Simulation summary

Cs₂NbCl₅F in I4mm was studied in r²SCAN+rVV10, where its splitting between the top valence band and the next same-spin band equals 2.34 eV.
Within r²SCAN shifted to the HSE06 gap, AgMgUS₄ in Imma is found to have a calculated absorption onset energy minus bandgap of 0.02 eV, a lowest photon energy with direct absorption coefficient α_dir ≥ 10 μm⁻¹ of 2.72 eV, a linear absorption coefficient (direct transitions, 589 nm) of 2.2 per μm and an ideal solar cell efficiency for a 0.5 μm thick absorber with direct absorption only of 23.6 %.
SrIrPdGa₂ in P4/nmm was studied in r²SCAN, where its mean atoms-in-molecules (AIM) basin volume for Sr equals 17.9 Å3, its mean atoms-in-molecules (AIM) basin volume for Ir equals 23.1 Å3, its mean atoms-in-molecules (AIM) basin volume for Pd equals 24.5 Å3 and its mean atoms-in-molecules (AIM) basin volume for Ga equals 16.0 Å3.
PuAl4 in Imma was studied in r²SCAN, where its elastic stiffness C11 equals 146 GPa, its elastic stiffness C12 equals 47.5 GPa, its elastic stiffness C13 equals 46.5 GPa, its elastic stiffness C22 equals 129 GPa, its elastic stiffness C23 equals 28.7 GPa and its elastic stiffness C33 equals 192 GPa.
Within r²SCAN, HfNiPd in Amm2 is found to have an unscreened Drude plasma frequency ħω_p of 3.62 eV, a smallest eigenvalue of the unscreened plasma frequency tensor of 2.11 eV, an energy of the lowest-lying plasmon of 11.74 eV, a solar energy absorption of an opaque layer of 48 %, a visible light transmittance of a 10 nm film of 23 % and a spectral extent of optical hyperbolicity of 0.00 eV.
BaYAgTeSe2 in Cmcm was studied in r²SCAN+rVV10, where its mh* (∥ a) equals 0.25 m_0, its hole effective mass along the c axis equals 0.80 m_0 and its hole mass along the b-axis equals 2.6 m_0.
Au₂In₂Se₃S in C2 was studied in r²SCAN+rVV10, where its convex hull distance ΔE_hull equals 67 meV per atom, its cohesive energy per atom equals 3.41 eV/atom, its density equals 7.16 g cm⁻³ and its formation enthalpy with spin-orbit coupling equals -0.385 eV/atom.
Rh₂WIn in P4/mmm was studied in r²SCAN, where its spectral extent of optical hyperbolicity equals 0.00 eV and its interband ε2 averaged over 800–2500 nm equals 32.
Rb₃KCaCl₆ in R3̄c was studied in r²SCAN+rVV10, where its valence-band hole effective mass within the ab plane equals 17 m_0 and its hole effective mass along the c axis equals 20 m_0.
Within r²SCAN, Ag₃BS₃ in C2/c is found to have an effective mass mn* for electrons 20° away from [101] of 0.32 m_0, a b-axis electron effective mass of 0.40 m_0 and an effective mass mn* for electrons 3° away from [101̄] of 0.50 m_0.
Sr₂Cu₃Zn in Fmmm was studied in r²SCAN, where its unscreened Drude plasma frequency ħω_p equals 5.02 eV, its smallest eigenvalue of the unscreened plasma frequency tensor equals 4.07 eV, its energy of the lowest-lying plasmon equals 6.40 eV, its plasmonic quality factor −ε1/ε2 at 633 nm equals 0.87, its solar energy absorption of an opaque layer equals 34 % and its visible light transmittance of a 10 nm film equals 42 %.
Within r²SCAN+U, CuCrSbO₆ in P4₂nm is found to have a calculated min. direct gap of 0.34 eV and a calculated Eg^SOC of 0.27 eV.